Calculations on the recoil ejection of O from the surface of initially clean Cu(111) surface with O at a coverage of 9.1 × 10¹⁴ cm⁻² (T = 0 K, cell area A = 0.66 nm², E_recoil = 7.426 eV, outward and ⊥ surface, O bound to 4 substrate Cu atoms, height −1.45 Å relative to the topmost atom, single trajectory) with r²SCAN molecular dynamics yield a rise of the O (at 57.93 fs) of 3.55 Å, a rise of the O (at 70.76 fs) of 4.01 Å and a rise of the O (at 86.72 fs) of 4.54 Å.
Calculations on the recoil ejection of O from the surface of fluorinated monoclinic HfO2(-111), with 18.3 F per nm² (kick 50° from the outward normal at a random open azimuth to the O atom, which has 3 O-Hf bonds to the surface and lies 1.84 Å below the highest atom, 1.31 nm² cell at 0 K, one trajectory after a recoil of 14.48 eV) with r²SCAN molecular dynamics yield a rise of the O (at 70.88 fs) of 3.58 Å and a rise of the O (at 85.28 fs) of 4.08 Å.
Calculations on the recoil ejection of O from the surface of bare tetragonal SrTiO3(001), SrO-ended (kick along the outward normal to the O atom, which has 1 O-Ti and 4 O-Sr bonds to the surface and is outermost, 1.21 nm² cell at 0 K, one trajectory after a recoil of 10.05 eV) with r²SCAN molecular dynamics (remark: the fragment may still share charge with the slab where its flight was stopped) yield a rise of the O (at 4.98 fs) of 0.54 Å, a rise of the O (at 10.36 fs) of 1.07 Å, a rise of the O (at 15.29 fs) of 1.52 Å, a rise of the O (at 21.96 fs) of 2.05 Å, a rise of the O (at 29.52 fs) of 2.59 Å and a rise of the O (at 36.47 fs) of 3.03 Å.